Compound & Space group & Case & Functional & Remark & Result \\
\hline
PdCo$_2$Ge$_2$ (101) surface & P4/mbm & 8.8 Å film & optB88-vdW & - & DOS within ~0.2 eV of E$_F$ 0.830 states/eV per atom; degree of spin polarisation around E$_F$ -23.03 %; largest local spin magnetic moment μ$_{spin}$ 1.285 Bohr magnetons \\
CeCu2Si2 & - & (100) film, about 8 Å thick, with La for the outermost Ce & HSE06 hybrid DFT & - & DOS within ~0.2 eV of E$_F$ 0.419 states/eV per atom \\
Mn$_2$B (010) surface & Fddd & 7.1 Å film & DFT (PBEsol) & - & DOS within ~0.2 eV of E$_F$ 1.010 states/eV per atom \\
LaGa$_3$Al (100) surface & I4mm & 11.2 Å film & r²SCAN+SOC & - & DOS within ~0.2 eV of E$_F$ 0.314 states/eV per atom \\
Sc$_2$Ag$_3$ (110) surface & I4/mmm & 7.4 Å film & HSE06 hybrid DFT & - & DOS within ~0.2 eV of E$_F$ 0.727 states/eV per atom \\
TaWN & P3m1 & (11-20) surface, 6.1 Å film & r2SCAN meta-GGA & - & DOS within ~0.2 eV of E$_F$ 0.433 states/eV per atom \\
RhNi3 & Pm-3m & (111) surface, 4.1 Å film & PBEsol+SOC & - & DOS within ~0.2 eV of E$_F$ 1.601 states/eV per atom; largest local spin magnetic moment μ$_{spin}$ 0.898 Bohr magnetons; largest absolute orbital contribution to an atom's magnetic moment 0.057 Bohr magnetons \\
Rh$_3$Cu$_4$ (110) surface & I4/mmm & 3.8 Å film & r2SCAN meta-GGA & - & DOS within ~0.2 eV of E$_F$ 1.513 states/eV per atom \\
MgHfBi & P4/nmm & (100) surface, 6.5 Å film & HISS+SOC & - & DOS within ~0.2 eV of E$_F$ 0.404 states/eV per atom \\
ZrBi & P4/nmm & - & rMS-RPBEl & - & DOS within ~0.2 eV of E$_F$ 0.577 states/eV per atom; mean Fermi speed 5.140 10⁵ m/s \\
Ru$_3$Co (0001) surface & P6$_3$/mmc & 4.2 Å film & r2SCAN meta-GGA & - & DOS within ~0.2 eV of E$_F$ 1.181 states/eV per atom; degree of spin polarisation around E$_F$ 19.48 %; largest local spin magnetic moment μ$_{spin}$ 2.124 Bohr magnetons \\
RhNbSe$_2$Te$_2$ & Pm & - & rev-vdW-DF2 & - & DOS within ~0.2 eV of E$_F$ 0.207 states/eV per atom \\
Ti3Mo3Al2 & R32 & (10-10) surface, 10.2 Å film & HSE06 hybrid DFT & - & DOS within ~0.2 eV of E$_F$ 0.665 states/eV per atom \\
W$_5$Ag & - & film, in (010) orientation,, about 14 Å thick ({100} on the underlying cubic axes) & DFT-LDA & - & DOS within ~0.2 eV of E$_F$ 0.980 states/eV per atom \\
SrAg2SbAs & P4/nmm & (100) surface, 6.9 Å film & r2SCAN meta-GGA & doubtful & DOS within ~0.2 eV of E$_F$ 0.501 states/eV per atom \\
EuC$_2$ (100) surface & I4/mmm & 9.5 Å film & DFT (PBEsol) & - & DOS within ~0.2 eV of E$_F$ 2.174 states/eV per atom; degree of spin polarisation around E$_F$ 95.85 %; largest local spin magnetic moment μ$_{spin}$ 6.627 Bohr magnetons \\
Nb3MoAl2C2 & P3m1 & - & HSE06 hybrid DFT & - & DOS within ~0.2 eV of E$_F$ 0.308 states/eV per atom \\
PtFeO$_2$ & - & film, in (11$\bar{2}$0) orientation,, about 8 Å thick (on the ordered crystal's own axes), with Co for the outermost Fe & DFT (PBEsol) & - & DOS within ~0.2 eV of E$_F$ 0.933 states/eV per atom; degree of spin polarisation around E$_F$ -30.09 %; largest local spin magnetic moment μ$_{spin}$ 1.829 Bohr magnetons \\
RuPtNiAl3 & P4mm & (110) surface, 6.4 Å film & r2SCAN meta-GGA & doubtful & DOS within ~0.2 eV of E$_F$ 0.297 states/eV per atom \\
LaRhGa3 & I4mm & (100) surface, 4.3 Å film & DFT (PBEsol) & - & DOS within ~0.2 eV of E$_F$ 1.115 states/eV per atom \\
CoNi$_4$ (110) surface & I4/m & 3.9 Å film & TM & - & DOS within ~0.2 eV of E$_F$ 1.278 states/eV per atom; degree of spin polarisation around E$_F$ -73.19 %; largest local spin magnetic moment μ$_{spin}$ 1.886 Bohr magnetons \\
Nb$_3$MoRu$_2$ & - & film, in (010) orientation,, about 13 Å thick ({110} on the underlying cubic axes) & HSE06 hybrid DFT & - & DOS within ~0.2 eV of E$_F$ 0.536 states/eV per atom \\
Sc$_2$ZrO (10$\bar{1}$0) surface & P6$_3$/mmc & 10.9 Å film & DFT-LDA & - & DOS within ~0.2 eV of E$_F$ 1.018 states/eV per atom \\
InBi & P-6m2 & (11-20) surface, 5.1 Å film & r²SCAN+SOC & doubtful & DOS within ~0.2 eV of E$_F$ 0.546 states/eV per atom \\
Mg3WRh4 & I4/mmm & - & r2SCAN meta-GGA & - & DOS within ~0.2 eV of E$_F$ 0.261 states/eV per atom \\
ThCo$_2$P$_2$ (100) surface & P4/nmm & 6.0 Å film & HSE06 hybrid DFT & - & DOS within ~0.2 eV of E$_F$ 0.198 states/eV per atom; degree of spin polarisation around E$_F$ 21.13 %; largest local spin magnetic moment μ$_{spin}$ 1.541 Bohr magnetons \\
Ge2Te3 & R-3m & sheet, 2 layers & TM & - & DOS within ~0.2 eV of E$_F$ 0.589 states/eV per atom \\
Ti$_3$MoRu$_2$ & P4/mmm & - & HSE06 hybrid DFT & - & DOS within ~0.2 eV of E$_F$ 0.517 states/eV per atom \\
CsReCl$_6$ & R$\bar{3}$ & - & DFT (PBEsol) & - & DOS within ~0.2 eV of E$_F$ 0.602 states/eV per atom; degree of spin polarisation around E$_F$ 99.98 %; G$_H$ 4.72 GPa; VRH-averaged elastic modulus E 12.34 GPa; elastic constant C$_{11}$ 17.21 GPa; elastic constant C$_{12}$ 7.66 GPa \\
Zr$_4$AlC$_2$Sb (11$\bar{2}$0) surface & P$\bar{6}$m2 & 5.0 Å film & DFT-LDA & - & DOS within ~0.2 eV of E$_F$ 0.657 states/eV per atom \\
La$_2$Rh$_2$Bi & - & film, in (100) orientation,, about 8 Å thick (on the ordered crystal's own axes), with Pr for the outermost La & DFT (PBEsol) & - & DOS within ~0.2 eV of E$_F$ 1.813 states/eV per atom; degree of spin polarisation around E$_F$ 73.76 %; largest local spin magnetic moment μ$_{spin}$ 1.973 Bohr magnetons \\
Mn5Rh & P-62m & (10-10) surface, 15.1 Å film & DFT (PBEsol) & doubtful: the cells may be in different spin or electronic states, so their differences needn't come from the stated change & DOS within ~0.2 eV of E$_F$ 1.303 states/eV per atom \\